{"compound": "C11b tungsten silicide", "system": "-1% axial strain in the [100] direction", "method": "WC", "density of states within about 0.2 eV of the Fermi level [states/eV per atom]": 0.088}
{"compound": "PbSi2", "space_group": "I-4m2", "method": "PBEsol", "remark": "doubtful", "density of states within about 0.2 eV of the Fermi level [states/eV per atom]": 0.078}
{"compound": "W2Co3Ag", "space_group": "No. 166", "method": "PBE", "density of states within about 0.2 eV of the Fermi level [states/eV per atom]": 1.569, "spin polarisation near the Fermi level [%]": -29.23, "largest spin moment on one atom [μB]": 1.359}
{"compound": "PtNiSi2", "space_group": "No. 26", "system": "ε = -4.5% along [001], all other strain components zero", "method": "PBE", "density of states within about 0.2 eV of the Fermi level [states/eV per atom]": 0.253, "energy relative to the unstrained cell [meV/atom]": 28.52, "uniaxial stress, positive in tension [GPa]": -15.59}
{"compound": "B1 hafnium monocarbide", "method": "PBEsol", "density of states within about 0.2 eV of the Fermi level [states/eV per atom]": 0.144, "shear modulus (Hill average) [GPa]": 194.5, "Young's modulus (Hill average) [GPa]": 465.4, "elastic constant C11 [GPa]": 555.6, "elastic constant C12 [GPa]": 105.4, "elastic constant C44 [GPa]": 176.4, "observed": "shear modulus 179 GPa (ceramic, 298 K, self-bonded sintered compact), Young's modulus 430 GPa, C11 500 GPa (B1 NaCl, 298 K), C12 114 GPa (B1 NaCl, 298 K), C44 180 GPa (B1 NaCl, 298 K)"}
{"compound": "Co2FeGa", "space_group": "No. 225", "method": "r2SCAN", "density of states within about 0.2 eV of the Fermi level [states/eV per atom]": 0.402, "mean Fermi velocity [10⁵ m/s]": 4.876, "spin polarisation near the Fermi level [%]": -8.79, "shear modulus (Hill average) [GPa]": 106.8, "Young's modulus (Hill average) [GPa]": 272.2, "elastic constant C11 [GPa]": 283.3}
{"compound": "TiTaW6", "space_group": "No. 47", "method": "r2SCAN", "density of states within about 0.2 eV of the Fermi level [states/eV per atom]": 0.505}
{"compound": "Ta4WC5", "space_group": "No. 166", "system": "(0001) biaxial strain, ε∥ = +1.5%, ε⊥ = 0", "method": "r2SCAN", "density of states within about 0.2 eV of the Fermi level [states/eV per atom]": 0.345, "energy relative to the unstrained cell [meV/atom]": 11.80, "mean in-plane stress, positive in tension [GPa]": 11.35}
{"compound": "Ti3AlB", "space_group": "No. 221", "system": "-1.2% axial strain in the [110] direction", "method": "revPBE", "density of states within about 0.2 eV of the Fermi level [states/eV per atom]": 0.608}
{"compound": "Cu3Al", "space_group": "No. 194", "method": "PBEsol", "density of states within about 0.2 eV of the Fermi level [states/eV per atom]": 0.303, "energy relative to the Pmmm structure [meV/atom]": -51.44}
{"compound": "cubic scandium mononitride", "method": "PBEsol", "density of states within about 0.2 eV of the Fermi level [states/eV per atom]": 0.029, "shear modulus (Hill average) [GPa]": 169.3, "Young's modulus (Hill average) [GPa]": 402.6, "elastic constant C11 [GPa]": 437.4, "elastic constant C12 [GPa]": 105.0, "elastic constant C44 [GPa]": 171.4}
{"compound": "antiperovskite MgCNi3", "system": "(001) biaxial strain, ε = -1.6%", "method": "PBEsol", "density of states within about 0.2 eV of the Fermi level [states/eV per atom]": 0.842, "energy relative to the unstrained cell [meV/atom]": 7.016, "mean in-plane stress, positive in tension [GPa]": -6.787}
{"compound": "NiAs-type CrTe", "space_group": "P63/mmc", "method": "WC", "density of states within about 0.2 eV of the Fermi level [states/eV per atom]": 0.496, "mean Fermi velocity [10⁵ m/s]": 3.806, "spin polarisation near the Fermi level [%]": 57.77, "largest spin moment on one atom [μB]": 3.736, "observed": "ordered moment 2.45 μB (NiAs type, for Cr)"}
{"compound": "hcp copper", "space_group": "No. 194", "method": "PBEsol", "density of states within about 0.2 eV of the Fermi level [states/eV per atom]": 0.340, "mean Fermi velocity [10⁵ m/s]": 9.408}
{"compound": "NbCrCN", "space_group": "P3m1", "system": "on the lattice of NbMoCN", "method": "PW91", "remark": "doubtful", "density of states within about 0.2 eV of the Fermi level [states/eV per atom]": 0.557, "mean Fermi velocity [10⁵ m/s]": 2.152}
{"compound": "Ba2Cu2PSb", "space_group": "No. 187", "method": "PBEsol", "density of states within about 0.2 eV of the Fermi level [states/eV per atom]": 0.216}
{"compound": "molybdenum monoarsenide", "space_group": "No. 109", "system": "in the unit cell of NbAs", "method": "WC", "density of states within about 0.2 eV of the Fermi level [states/eV per atom]": 0.774, "mean Fermi velocity [10⁵ m/s]": 3.249}
{"compound": "palladium monogermanide", "space_group": "No. 186", "system": "in the unit cell of PbGe", "method": "r2SCAN", "density of states within about 0.2 eV of the Fermi level [states/eV per atom]": 0.574}
{"compound": "dhcp aluminium", "method": "PBE+D3(BJ)", "density of states within about 0.2 eV of the Fermi level [states/eV per atom]": 0.395, "mean Fermi velocity [10⁵ m/s]": 13.08}
{"compound": "FeNbS4", "space_group": "P-6m2", "system": "spins ferromagnetic", "method": "PBE+D3(BJ)", "density of states within about 0.2 eV of the Fermi level [states/eV per atom]": 0.655, "spin polarisation near the Fermi level [%]": -14.15, "largest spin moment on one atom [μB]": 1.565}
{"compound": "CaPtCdSn", "space_group": "Amm2", "system": "-1.5% biaxial strain in the (010) plane", "method": "PBE", "remark": "doubtful: the k-mesh, or the interpolation on it, may be too coarse", "density of states within about 0.2 eV of the Fermi level [states/eV per atom]": 0.316}
{"compound": "RbTiSSe", "space_group": "Pmm2", "system": "on the lattice of KTiSSe", "method": "PBE", "density of states within about 0.2 eV of the Fermi level [states/eV per atom]": 0.619, "mean Fermi velocity [10⁵ m/s]": 1.264, "spin polarisation near the Fermi level [%]": 99.08, "largest spin moment on one atom [μB]": 0.971}
{"compound": "TiNbMo2", "space_group": "No. 10", "method": "revPBE", "density of states within about 0.2 eV of the Fermi level [states/eV per atom]": 1.135, "mean Fermi velocity [10⁵ m/s]": 3.938}
{"compound": "Ti2PdZn", "space_group": "No. 123", "system": "(001) biaxial strain, ε = -1%", "method": "AM05", "density of states within about 0.2 eV of the Fermi level [states/eV per atom]": 1.037, "mean Fermi velocity [10⁵ m/s]": 2.606}